bare NiSi(010), in the setting Pnma, whose b is the shortest axis, surface Ni atom (bonded to 4 Si, and to I of the adsorbate; level with the adsorbate-free surface's top heavy atom; one of 4 alike) beside reacted SiI4 (split into I2Si (on Ni and Si) and 2 × I (on Ni and Si)), coverage 0.89 per nm² by r2SCAN+rVV10 (remark: the thin slab distorts; the surface is metastable, as it has a lower form; other products may be lower) -> shortest bond length Ni-Si 2.25 Å, longest bond length Ni-Si 2.29 Å, bond length Ni-I (to the adsorbate) 2.81 Å